First-principles data

Task: estimate the PBE0-D3(BJ)//ωB97X-D3(BJ) result for an intermediate complex in the gas-phase insertion reaction of AlH(CH3)2 with SiF2 forming Al(SiHF2)(CH3)2 (on the singlet surface but off the reaction path, with the old bonds as well as the new) (remark: not checked against measurements).
Answer: relative enthalpy at 298 K (vs. separated reactants) -103.9 kJ/mol

Task: estimate the HSE06 on r²SCAN+rVV10 geometries result for cubic rocksalt (B1) Al0.75Sc0.25N with 2.08% gadolinium substitution on the cation sublattice (relaxed lattice parameters and positions (zero stress), one Al35Sc12GdN48 SQS, no configurational averaging) (remark: this method missed its lab check; 4f levels left out).
Answer: computed bandgap (counting any defect levels) 2.58 eV

Q: What does PBEsol give for interstitial H at the coincidence interface of tetragonal MoSi2(110) with TiN(001) (one solute atom per 1.06 nm², matched at 6:12 surface cells, rotated by 1.7°, TiN strained by 2.7% and -3.8%) (remark: the same calculation in r2SCAN missed its lab check; an idealized interface, with no sites tried inside the TiN)?
A: The free-surface minus interface segregation energy per solute atom (Rice-Wang, negative = embrittling), with the solute on the TiN fracture surface is 0.40 eV.

Task: estimate the HSE06 result for interstitial O in a stack of monoclinic HfO2(010) between W(110) electrodes with 5.6 more O per nm² (1.3 Å from the electrode's outer plane at interface 2, 9.4×10¹³ per cm²) (remark: one site in one model).
Answer: number of electrons transferred from the defect to the electrode (Bader) -1.09 and Bader charge of the O atom -1.29 e

Q: What does HSE06 give for chlorine diffusing interstitially in anatase titania (path: the lowest for long-range travel within one plane, charge -1) (remark: a rival form or path lies close; not checked against measurements)?
A: The lowest eigenvalue of the saddle-point elastic dipole tensor relative to the orientation-averaged ground state (positive for lattice expansion) is -11.3 eV, the intermediate principal value of the saddle-point elastic dipole tensor relative to the orientation-averaged ground state (positive = expansive) is -5.3 eV and the largest principal value of the saddle-point elastic dipole tensor relative to the orientationally averaged ground-state dipole tensor (positive for lattice expansion) is 3.6 eV.

Q: What does HSE06 ΔSCF on r²SCAN geometries give for the Mg_Si-P_Si complex in low quartz (silicon dioxide) (charge -1, atom: O with 1 P at 1.47 Å and 1 Mg at 1.97 Å, 1.5 Å from the defect) (remark: such values missed their lab check)?
A: The ΔBE(O 1s) vs. defect-free bulk is -1.17 eV.

Task: estimate the r²SCAN on r²SCAN+rVV10 geometries result for an F atom (in F5W; bonded to W, and to 2 Hf of the surface) of reacted WF6 (split into F5OW (with O from the slab, on Hf) and F (on Hf)) on bare monoclinic HfO2(001) (coverage 0.95 per nm²) (remark: the surface is metastable, as it has a lower form; other products may be lower).
Answer: atoms-in-molecules (AIM) charge on F in the ground state -0.73 e, final-state partial charge on F from Bader analysis, including the charge of the core hole -0.03 e and screening electrons gained by the adsorbate with the core hole (Bader count, which overstates charge transfer) 0.23

Task: estimate the r2SCAN result for polar orthorhombic (Pca21) ZrO2 with Sc on 6.25% of the cation sites and V on 6.25% of the cation sites (stress-free, one quasi-random Zr28Sc2V2O64 cell, single domain, axis 1 the long one and 3 along the polarization as counted from fluorite) (remark: not checked against measurements).
Answer: second-order elastic constant C44 70 GPa, second-order elastic constant C55 46 GPa and second-order elastic constant C66 81 GPa

Q: What does r²SCAN+rVV10 give for one Li atom on free-standing monolayer 1T-PtSe2 with one Pt vacancy (remark: this method missed its lab check; a much deeper state that heals the lattice may be missing; a lower state that displaces an atom of the sheet isn't counted)?
A: The Eb at the lowest-energy site, relative to the free atom (positive = bound) is 2.87 eV, the energy change on moving one Li atom from the bulk to its most stable site is -1.25 eV and the energy at the most stable site relative to an adatom on the pristine sheet is -0.78 eV.

Q: What does r2SCAN give for an O atom (bonded to 2 In and 2 Zn; 3.96 Å from the defect) at interstitial H (charge -1; as a hydroxyl; nearest metals Zn at 2.4 Å, In at 2.6 Å, Zn at 2.6 Å, In at 2.7 Å and Zn at 2.9 Å) in amorphous indium gallium zinc oxide with an atomic ratio of In:Ga:Zn = 5:1:3 (remark: not checked against measurements; a learned potential made the glass; it may ionize in a larger cell; metals trap two of the electrons, and in HSE06 such forms are almost never as stable as charge +1; includes a lasting rearrangement of the glass; without the cell's charged background, about 0.2 eV higher per unit of positive charge; with the core hole its sign may differ)?
A: The ΔEB(O 1s, initial state) with respect to the pristine-film O average is -0.24 eV and the O 1s BE shift (initial state only, same atom, defective minus pristine) is -0.49 eV.

Task: estimate the B2GP-PLYP-D3(BJ)//ωB97X-D3(BJ) result for the gas-phase dissociative electron attachment e⁻ + Ge(allyl)Cl3 → Ge(allyl)Cl2 + Cl⁻ (remark: not checked against measurements).
Answer: 0 K thermochemical threshold energy 0.44 eV

Q: What does r²SCAN on HSE06 geometries give for As on Zr's site in monoclinic ZrO2 (space group P21/c) (charge 0, spin 1/2, about C1 symmetry, nucleus: O with 3 Zr at 2.10 to 2.18 Å, 2.62 Å from the atom with the most spin) (remark: this charge is never the stable one)?
A: The e²qQ/h for ¹⁷O is -0.84 MHz and the atomic spin population (Voronoi partitioning) is 0.089 electrons.